Formula & Symmetry & Theory & Result \\
\hline
monoclinic MnN$_2$Se$_2$ & C2/m & r2SCAN+rVV10 & arithmetic mean of the phonon frequencies 289 1/cm; Debye temperature from the mean phonon frequency 555 K; largest frequency gap in the phonon band structure 2091 1/cm; zero-point energy 53.8 meV/atom; specific isochoric heat capacity c$_v$ at T = 298 K 0.461 J/(g K) \\
cubic Na$_3$AsS$_3$ & P2$_1$3 & r2SCAN & mean vibrational wavenumber of the Na sublattice 142 1/cm; mean vibrational wavenumber of the As sublattice 170 1/cm; mean vibrational wavenumber of the S sublattice 198 1/cm \\
tetragonal Ti-Al compound TiAl$_3$ & I4/mmm & r2SCAN & mean vibrational wavenumber of the Ti sublattice 250 1/cm; mean vibrational wavenumber of the Al sublattice 273 1/cm \\
shandite Co$_3$In$_2$S$_2$ & - & r2SCAN & mean vibrational wavenumber of the Co sublattice 210 1/cm; mean vibrational wavenumber of the In sublattice 108 1/cm; mean vibrational wavenumber of the S sublattice 301 1/cm \\
MnN4H8Cl2 & C2/m & r2SCAN+rVV10 & mean vibrational wavenumber of the Mn sublattice 160 1/cm; mean vibrational wavenumber of the N sublattice 625 1/cm; mean vibrational wavenumber of the H sublattice 1793 1/cm; mean vibrational wavenumber of the Cl sublattice 136 1/cm \\
tetragonal Na$_5$Y$_4$Si$_4$O$_{16}$F & I$\bar{4}$ & r2SCAN & mean vibrational wavenumber of the Na sublattice 171 1/cm; mean vibrational wavenumber of the Y sublattice 195 1/cm; mean vibrational wavenumber of the Si sublattice 600 1/cm; mean vibrational wavenumber of the O sublattice 467 1/cm; mean vibrational wavenumber of the F sublattice 262 1/cm \\
rhombohedral chromium fluoride CrF$_3$ & R$\bar{3}$c & r2SCAN+U & mean vibrational wavenumber of the Cr sublattice 339 1/cm; mean vibrational wavenumber of the F sublattice 337 1/cm \\
rhombohedral Ag$_3$SeO$_3$F$_3$ & R3 & r2SCAN & mean vibrational wavenumber of the Ag sublattice 80 1/cm; mean vibrational wavenumber of the Se sublattice 283 1/cm; mean vibrational wavenumber of the O sublattice 399 1/cm; mean vibrational wavenumber of the F sublattice 226 1/cm \\
orthorhombic zinc rhodium fluoride ZnRhF$_7$ & Imma & r2SCAN & mean vibrational wavenumber of the Zn sublattice 184 1/cm; mean vibrational wavenumber of the Rh sublattice 285 1/cm; mean vibrational wavenumber of the F sublattice 313 1/cm \\
triclinic CaZrGeO$_5$ & P$\bar{1}$ & r2SCAN & mean vibrational wavenumber of the Ca sublattice 192 1/cm; mean vibrational wavenumber of the Zr sublattice 224 1/cm; mean vibrational wavenumber of the Ge sublattice 301 1/cm; mean vibrational wavenumber of the O sublattice 441 1/cm \\
cubic indium gallium antimonide InGa$_3$Sb$_4$ & P$\bar{4}$3m & r2SCAN+rVV10 & mean vibrational wavenumber of the In sublattice 123 1/cm; mean vibrational wavenumber of the Ga sublattice 159 1/cm; mean vibrational wavenumber of the Sb sublattice 128 1/cm \\
monoclinic CrSO$_4$·3H$_2$O & Cc & r2SCAN+U & mean vibrational wavenumber of the Cr sublattice 217 1/cm; mean vibrational wavenumber of the H sublattice 1686 1/cm; mean vibrational wavenumber of the S sublattice 676 1/cm; mean vibrational wavenumber of the O sublattice 465 1/cm \\
α-NaAlO$_2$ & - & r2SCAN & mean vibrational wavenumber of the Na sublattice 253 1/cm; mean vibrational wavenumber of the Al sublattice 423 1/cm; mean vibrational wavenumber of the O sublattice 492 1/cm \\
tetragonal barium neodymium palladium oxide BaNd$_2$PdO$_5$ & P4/mbm & r2SCAN & mean vibrational wavenumber of the Ba sublattice 88 1/cm; mean vibrational wavenumber of the Nd sublattice 146 1/cm; mean vibrational wavenumber of the Pd sublattice 209 1/cm; mean vibrational wavenumber of the O sublattice 368 1/cm \\
half-Heusler TiRhBi & - & r2SCAN & mean vibrational wavenumber of the Ti sublattice 208 1/cm; mean vibrational wavenumber of the Rh sublattice 163 1/cm; mean vibrational wavenumber of the Bi sublattice 112 1/cm \\
orthorhombic Hf$_3$O$_3$N$_2$ & Cmcm & r2SCAN & mean vibrational wavenumber of the Hf sublattice 165 1/cm; mean vibrational wavenumber of the O sublattice 432 1/cm; mean vibrational wavenumber of the N sublattice 573 1/cm \\